| formula | space group | case | theory | remark | result |
|---|---|---|---|---|---|
| MgNSe3 | R-3 | O substituting for N, 25% O | r²SCAN+rVV10 | - | density of states within about 0.4 eV of the Fermi level 0.187 states/eV per atom |
| hafnium vanadium oxide HfVO4 | Cmmm, no. 65 | In_Hf center, 1 of 4 replaced | DFT-PBEsol | - | density of states within about 0.4 eV of the Fermi level 0.326 states/eV per atom; spin polarisation near the Fermi level 95.22 %; net spin moment of the cell 3 μB; largest spin moment on one atom 0.716 μB |
| NiAs-type chromium monotelluride | - | (11-20) surface plane, 4.0 Å slab | DFT (LDA) | - | density of states within about 0.4 eV of the Fermi level 0.884 states/eV per atom; spin polarisation near the Fermi level 37.41 %; largest spin moment on one atom 3.813 μB |
| PdTe2 | P-3m1 | under +0.8% of biaxial strain in the (0001) plane | DFT-PBE | - | density of states within about 0.4 eV of the Fermi level 0.431 states/eV per atom |
| intermetallic Ag2CuAl9 | P4/mmm, no. 123 | neutral B_i center, 24 atoms per supercell | revPBE | doubtful | density of states within about 0.4 eV of the Fermi level 0.349 states/eV per atom |
| Cu2OSe | P-4m2, no. 115 | - | DFT (LDA) | - | density of states within about 0.4 eV of the Fermi level 0.414 states/eV per atom |
| HfTiV2O8 | Pm | - | LAK | - | density of states within about 0.4 eV of the Fermi level 0.105 states/eV per atom; spin polarisation near the Fermi level 99.66 %; largest spin moment on one atom 1.062 μB |
| Hf3TiN4 | P-1 | Zr substituting for Hf (site 2 of 2), under +1.5% of biaxial strain in the (010) plane ({110} on the underlying cubic axes), 1 in 12 | DFT-PBE | - | density of states within about 0.4 eV of the Fermi level 0.383 states/eV per atom |